Computed values

The reaction O-H* + MoCp2H2 → O-MoH(C5H5)2* + H2 (MoCp2H2 = bis(cyclopentadienyl)dihydridomolybdenum) on a-SiO2 slab with 4.1 surface OH per nm² (surface cell area 1.45 nm², p = 10 Pa) was studied in transition-state theory on rev-vdW-DF2//r2SCAN+rVV10 (remark: this method missed its lab check on sticking probabilities; a higher saddle may lie on the way; one patch of a glass that a learned potential made; the adsorbed and transition states count from slightly different forms of the surface; the reference surface relaxed to a lower form; the slab has a lower form; the surface rearranged as it relaxed), where its activation energy for reaction out of the adsorbed state from the Arrhenius equation at 250 °C equals 1.30 eV and its log10 of the rate constant from the adsorbed state in s⁻¹ at 250 °C equals 0.5.
Within transition-state theory on r2SCAN+rVV10, the reaction [C4H7O]* + Ru(PhEt)(Et-chd) → [C4H7O]Ru(PhEt)* + Et-chd (Ru(PhEt)(Et-chd) = (1-ethyl-1,4-cyclohexadiene)(ethylbenzene)ruthenium) at a full inhibitor layer of butanal (bound by butanal → C4H7O* + ½ H2; 3.8 per nm²), less one molecule per cell, on bare ruthenium(0001) (surface cell area 1.57 nm², p = 10 Pa) (remark: not checked against measurements; from a constrained structure, not a true saddle; with estimated vibrations) is found to have an activation energy for reaction out of the adsorbed state from the Arrhenius equation at 250 °C of 1.53 eV, a log10 of the first-order pre-exponential factor for reaction of the adsorbed species in s⁻¹ at 250 °C of 15.0, a log10 of the rate constant from the adsorbed state in s⁻¹ at 250 °C of 0.2 and a log10 of the probability of reaction per gas-surface collision at 250 °C of -10.5.
The reaction Mo(CO)6 → Mo(CO)5* + CO* at a full inhibitor layer of ethanol (bound by EtOH → C2H5O* + ½ H2; 6.7 per nm²), less one molecule per cell, on bare tungsten(110) (surface cell area 1.48 nm², p = 10 Pa) was studied in transition-state theory on rev-vdW-DF2//r2SCAN+rVV10 (remark: not checked against measurements; from a constrained structure, not a true saddle; the inhibitors move aside, over an unknown barrier; the reference layer relaxed to a lower form; the top may be a constrained point on the way into the layer; with estimated vibrations), where its activation energy for reaction out of the adsorbed state from the Arrhenius equation at 250 °C equals 2.19 eV, its log10 of the rate constant from the adsorbed state in s⁻¹ at 250 °C equals -10.7 and its log10 of the probability of reaction per gas-surface collision at 250 °C equals -25.8.
Within transition-state theory on r2SCAN+rVV10, the reaction [C4H10N]H* + RuO4 → [C4H10N]ORuO2(OH)* at a full inhibitor layer of butylamine (bound by BuNH2 → C4H11N*; 1.7 per nm²), less one molecule per cell, on amorphous Si3N4 with 4.3 NH2 and 4.3 NH per nm² (1.16 nm² cell, gas at 10 Pa) (remark: not checked against measurements; a higher saddle may lie on the way; a lower path may exist; an unconfirmed saddle; its edge-sharing tetrahedra may be unusually reactive; one patch of a glass that a learned potential made; the adsorbed precursor is ionized, so this holds only at about one per cell; the slab has a lower form; with estimated vibrations) is found to have an activation energy for reaction out of the adsorbed state from the Arrhenius equation at 250 °C of 0.87 eV, a log10 of the first-order pre-exponential factor for reaction of the adsorbed species in s⁻¹ at 250 °C of 11.2 and a log10 of the rate constant from the adsorbed state in s⁻¹ at 250 °C of 2.8.
Within transition-state theory on rev-vdW-DF2//r2SCAN+rVV10, the reaction HfCpCl3 → Hf(C5H5)Cl2* + Cl* (HfCpCl3 = trichloro(cyclopentadienyl)hafnium) at a full inhibitor layer of aniline (bound by aniline → C6H6N* + ½ H2; 5.4 per nm²), less one molecule per cell, on bare copper(111) (surface cell area 1.48 nm², p = 10 Pa) (remark: not checked against measurements; with estimated vibrations) is found to have an activation energy for reaction out of the adsorbed state from the Arrhenius equation at 250 °C of 2.19 eV, a log10 of the rate constant from the adsorbed state in s⁻¹ at 250 °C of -8.4, a log10 k_r (reverse reaction, k_r in s⁻¹) at 250 °C of -1.0 and a log₁₀ of the forward reaction rate per surface site (s⁻¹) at 250 °C, back reaction ignored of -18.1.
The reaction [C6H7N]* + MoCl5 → [C6H7N]·MoCl5 at a full inhibitor layer of aniline (bound by aniline → C6H6N* + H*; 1.7 per nm²) on bare amorphous HfO2 surface (surface cell area 1.19 nm², p = 10 Pa) was studied in transition-state theory on r2SCAN+rVV10 (remark: not checked against measurements; one patch of a glass that a learned potential made; with estimated vibrations), where its activation energy for reaction out of the adsorbed state from the Arrhenius equation at 400 °C equals 1.53 eV, its log10 of the first-order pre-exponential factor for reaction of the adsorbed species in s⁻¹ at 400 °C equals 13.2, its log10 of the rate constant from the adsorbed state in s⁻¹ at 400 °C equals 1.7 and its log10 of the probability of reaction per gas-surface collision at 400 °C equals -6.5.
The reaction HfCl4 → HfCl3* + Cl* on bare amorphous Al2O3 (1.11 nm² cell, gas at 10 Pa) was studied in transition-state theory on optB88-vdW//r2SCAN+rVV10 (remark: r2SCAN+rVV10 missed its lab check on sticking probabilities; one patch of a glass that a learned potential made), where its activation energy for reaction out of the adsorbed state from the Arrhenius equation at 250 °C equals 0.45 eV, its log10 of the rate constant from the adsorbed state in s⁻¹ at 250 °C equals 7.8, its log10 k_r (reverse reaction, k_r in s⁻¹) at 250 °C equals 6.1 and its log₁₀ of the forward reaction rate per surface site (s⁻¹) at 250 °C, back reaction ignored equals 4.1.